Calculated properties

Within DFT (PBEsol), tetragonal In2CaSe4 [#97] is found to have an average volume per atom of 26.7 Å3/atom.

tetragonal LiNaTeO4 [#82] was studied in MACE-MPA-0 (machine-learned potential) (remark: doubtful: it relaxed to a cell whose proportions differ from the given one's by over 8%), where its average volume per atom equals 17.1 Å3/atom.

tetragonal Al6CoLa [#123] was studied in LAK, where its average volume per atom equals 18.8 Å3/atom.

trigonal sodium hexafluorostannate [#162] was studied in PET-MAD-S 1.6 (machine-learned potential), where its average volume per atom equals 13.4 Å3/atom.